Simulation summary

Compound	Symmetry	Theory	Remark	Result
orthorhombic NbTa$_2$Ge$_6$	C222	PBEsol	-	electronic density of states near the Fermi level (within about 0.2 eV) 0.391 states/eV per atom
hexagonal Sr$_3$BaH$_6$N$_2$Se$_{12}$	P$\bar{6}$	r2SCAN	doubtful: the cell and its end members may not have kept one structure	enthalpy of mixing ΔH$_{mix}$ from the P$\bar{6}$2m end members Ba$_2$H$_3$NSe$_6$ and Sr$_2$H$_3$NSe$_6$ 2.089 meV per atom